Compound & Space group & System & Method & Remark & Result \\
\hline
Mo(110)/amorphous Al$_2$O$_3$/Mo(110) with an excess of 6.2 O atoms nm⁻² & - & Mo atom (bonded to 1 O at 2.19 Å, 9 Mo at 2.61 to 3.12 Å and 1 Y at 3.46 Å; bonded to the added Y; in the electrode's outer plane) at Y on Al's site (2.4 Å into the amorphous Al2O3 from the electrode's outer plane) in a stack & r2SCAN meta-GGA & one small model of the interface; the stack has a lower, rebuilt form & ground-state Bader charge of Mo 0.14 e \\
pristine Mo(110) & - & surface Mo atom (bonded to 10 Mo, and to O of the adsorbate; 0.1 Å above the adsorbate-free surface's top heavy atom) beside intact adsorbed SiMe3(OH), coverage 0.89 × 10¹⁴ cm⁻² & r2SCAN on r2SCAN+rVV10 geometries & - & ground-state Bader charge of Mo 0.20 e; Mo Bader charge (core-hole state, incl. hole charge) -0.23 e \\
GaN(10$\bar{1}$0) fully covered with Ga-NH$_2$ and N-H groups (one NH$_2$ per top Ga, one H per top N) & - & Mo atom (bonded to 2 O and 2 Cl, and to 2 N of the surface) of intact adsorbed MoO2Cl2, coverage 1.01 × 10¹⁴ cm⁻² & r2SCAN on r2SCAN+rVV10 geometries & - & ground-state Bader charge of Mo 2.53 e \\
added Mo atom in a-Y$_2$O$_3$ & - & total cell charge +1, mean over cells of the lowest-energy site & r2SCAN meta-GGA & a learned potential made the glass & Bader charge of Mo 0.79 e; total magnetization 3 Bohr magnetons \\
iridium (Ir) & Fm$\bar{3}$m, no. 225 & (111) cleavage with Mo replacing Ir atoms at the fracture plane, Mo coverage 3.91 atoms nm⁻² or 1 per 4 primitive 1×1 cells, no net cell charge, cleavage through a 2.22 Å interlayer gap, Mo on the relaxed free surface after separation & r2SCAN meta-GGA & - & Bader charge on Mo 1.08 e; minimum Mo-Ir distance 2.654 angstrom; vertical position of Mo with respect to the outermost host atom (positive outward) -0.01 angstrom \\
nickel disilicide (NiSi$_2$) & Fm$\bar{3}$m, no. 225 & Mo dopant on a Si site & r2SCAN meta-GGA & - & Bader charge on Mo 0.55 e; Mo magnetic moment 0.65 Bohr magnetons; defect relaxation volume 3.0 Å³; minimum Mo-Ni distance 2.50 angstrom; minimum Mo-Si distance 2.63 angstrom \\